* NiTi4(PO4)6 [R-3]: r²SCAN+U elastic stiffness C11 245 GPa, elastic stiffness C12 104 GPa, elastic stiffness C13 66.7 GPa, elastic stiffness C33 151 GPa, elastic stiffness C44 51.4 GPa, elastic stiffness C14 -5.4 GPa